DFT results

| Compound | Symmetry | Method | Volume [Å³/atom] |
|---|---|---|---|
| BaCdAu2Ag | F222, #22 | MACE-MPA-0 (machine-learned potential) | 25.9 |
| Ga3BP3Sb | Amm2 | r²SCAN0 | 19.5 |